compound	system	method	remark	result
amorphous ternary oxide containing gallium and zinc in a mole ratio of 2 to 1	O atom (bonded to 3 Ga; 2.51 Å from the defect) at an O vacancy with one H 2.8 Å away (charge -1; as H on metal; the missing O was bonded to 2 Ga and 1 Zn; the metals nearest to the vacant site are Ga at 1.5 Å, Ga at 1.5 Å, Zn at 2.6 Å, Ga at 3.5 Å and Zn at 3.5 Å)	r²SCAN	such values missed their lab check; a learned potential made the glass; metals trap two of the electrons	quadrupole coupling C_Q of ¹⁷O 4.85 MHz; field-gradient asymmetry η 0.25
amorphous In-Zn oxide (In:Zn = 1:2)	O atom (bonded to 3 In and 1 Zn; 2.23 Å from the defect) at interstitial H (charge -1; as a hydroxyl; nearest metals Zn at 2.5 Å, Zn at 2.5 Å, In at 2.7 Å, In at 2.9 Å and Zn at 3.0 Å)	HSE06 on r2SCAN geometries	such values missed their lab check; a learned potential made the glass; it may ionize in a larger cell; metals trap two of the electrons, and in HSE06 such forms are almost never as stable as charge +1; includes a lasting rearrangement of the glass	quadrupole coupling C_Q of ¹⁷O 1.94 MHz
amorphous In-Ga-Zn oxide (In:Ga:Zn = 2:1:3)	O atom (bonded to 2 In and 1 Zn; 3.11 Å from the defect) at an O vacancy (charge 0; the missing O was bonded to 3 In; nearest metals In at 1.9 Å, In at 2.0 Å, In at 2.6 Å, Ga at 2.7 Å and Ga at 3.2 Å)	r²SCAN	such values missed their lab check; a learned potential made the glass	quadrupole coupling C_Q of ¹⁷O 5.13 MHz; field-gradient asymmetry η 0.36
In-Ga-Zn oxide (amorphous, 3:2:1 metal atomic ratio)	O atom (bonded to 2 In and 1 Ga; 3.04 Å from the defect) at interstitial H (charge -1; as a hydroxyl; nearest metals Ga at 2.6 Å, Ga at 2.6 Å, In at 2.6 Å, Ga at 2.6 Å and In at 2.7 Å)	HSE06 on r2SCAN geometries	such values missed their lab check; a learned potential made the glass; it may ionize in a larger cell; metals trap two of the electrons, and in HSE06 such forms are almost never as stable as charge +1	quadrupole coupling C_Q of ¹⁷O 5.21 MHz